bare Ru(0001) surface, bis(hexafluoroacetylacetonato)copper adsorbed on a full inhibitor layer of (dimethylamino)trimethylsilane (bound by SiMe3(NMe2) → SiC5H14N* + ½ H2; 1.9 per nm²), less one molecule per cell,, 1.57 nm² cell by optB88-vdW//r2SCAN+rVV10 (remark: not checked against measurements) -> molecular ΔE_ads (negative for binding) -3.37 eV
wz-CoO(0001) with 5.7 bridging OH nm⁻², as a model of the native oxide on cobalt, HfCl4 adsorbed on a full inhibitor layer of 3-hexyne (bound by hexyne + H* → C6H11*; 2.8 per nm²), 1.40 nm² cell by HSE06-D3(BJ)//r2SCAN+rVV10 (remark: not checked against measurements) -> molecular ΔE_ads (negative for binding) -0.44 eV